Calculated properties

| formula | space group | system | theory | remark | ionisation energy [eV] | measured |
|---|---|---|---|---|---|---|
| LaCuOS (11$\bar{2}$0) surface | #187 | t$_{film}$ = 4.0 Å | HSE | - | 4.73 | - |
| TlBiCl$_{4}$ (010) surface | #65 | t$_{film}$ = 10.1 Å | GGA-PBEsol | - | 6.55 | - |
| orthorhombic SrZrO$_{3}$ (100) surface | #62 | t$_{film}$ = 5.8 Å | PW91 | - | 4.68 | - |
| Ca2PbF6 | P-3m1 | (10-10) surface, 13.9 Å film | PBE0@PBE | - | 8.22 | - |
| SiSSe | #156 | sheet, 3 ML | DFT-LDA | doubtful | 5.91 | - |
| KCdCl$_{3}$ (010) surface | #62 | t$_{film}$ = 6.1 Å | GGA-PBE | - | 7.22 | - |
| Y2O3 | - | (100) film, about 11 Å thick | HSE06@PBE | - | 6.39 | - |
| LaYO3 | P3m1 | (11-20) surface, 3.8 Å film | HSE06@PBE | - | 5.53 | - |
| monoclinic InSe | #12 | sheet, 2 ML | HSE06@PBE | - | 5.84 | - |
| wurtzite InSb (10$\bar{1}$0) surface | #186 | t$_{film}$ = 4.0 Å | HSE | - | 5.23 | InSb (F-43m): ionisation energy 4.8 eV (photoemission threshold) |
| ZrTiO$_{4}$ (100) surface | #31 | t$_{film}$ = 7.8 Å | r²SCAN | - | 7.64 | - |
| vacancy-ordered double perovskite Cs$_{2}$TeCl$_{6}$ (111) surface | - | t$_{film}$ = 6.2 Å | GGA-PBEsol | - | 6.13 | - |
| Cs$_{2}$SnI$_{6}$ double perovskite (111) surface | - | t$_{film}$ = 20.9 Å | AM05 | - | 5.41 | Cs2SnI6 (Fm-3m): ionisation energy 5.92 eV (approximate value, X-ray photoelectron spectroscopy) |
| MgCd$_{3}$I$_{8}$ | - | sheet | revTPSS | - | 6.53 | - |
| InAlO$_{3}$ (11$\bar{2}$0) surface | #160 | t$_{film}$ = 11.4 Å | r²SCAN | - | 6.64 | - |
| InAlN$_{2}$ (11$\bar{2}$0) surface | #156 | t$_{film}$ = 8.3 Å | GGA-PBEsol | - | 5.36 | - |